Calculated properties

Task: estimate the PBEsol result for Ga3ScO6 (Cm, no. 8) (-1.2% (001) biaxial strain).
Answer: cell parameter a 12.39 Å, b 3.072 Å, unit cell dimension c 5.931 Å, volumetric mass density 5.289 g cm⁻³, mean nearest-neighbour (NN) spacing 1.875 Å and shortest Ga–neighbor distance in the first coordination shell 1.835 Å

Experimentally, PtS2 (P-3m1) has a = 3.55 Å (CdI2 type) and a density of 7.66 g/cm³ (hexagonal, powder).
Q: What does PBE+D3(BJ) give for PtS2 (P-3m1)?
A: The cell parameter a is 3.579 Å, the unit cell dimension c is 4.666 Å, the volumetric mass density is 8.314 g cm⁻³ and the mean nearest-neighbour (NN) spacing is 2.392 Å.

Task: estimate the PBEsol result for Sn7Si (Cm).
Answer: cell parameter a 16.76 Å, b 4.513 Å, unit cell dimension c 7.818 Å, volumetric mass density 5.448 g cm⁻³, mean nearest-neighbour (NN) spacing 2.717 Å and conventional unit cell angle β 117.7 °

Task: estimate the PBEsol result for a sheet of Bi2SbAsSe3Te3.
Answer: cell parameter a 4.105 Å, b 7.133 Å, mean nearest-neighbour (NN) spacing 2.816 Å and distance between the outermost atomic planes 7.298 Å